DFT results

Ba4Zn3Bi3 (No. 8) | GGA-PBEsol (remark: doubtful: the cell and its end members may not have kept one structure) | energy of mixing ΔE_mix (reference states: Ba2Zn3 and Ba2Bi3, both in space group Immm) 9.951 meV/atom
Ba4Zn5Bi (C2/m) | PET-MAD-S 1.6 (machine-learned potential) (remark: doubtful: the cell and its end members may not have kept one structure) | energy of mixing ΔE_mix (reference states: Ba2Zn3 and Ba2Bi3, both in space group Immm) -11.38 meV/atom